Simulation summary

Calculations on AcIrBeN (space group P4/nmm) with r²SCAN yield an electronic density of states at the Fermi level N(E_F) of 0.27 per eV per atom.
With r²SCAN, we obtain for Y₂NiSb (space group Amm2) an electronic density of states at the Fermi level N(E_F) of 0.54 per eV per atom.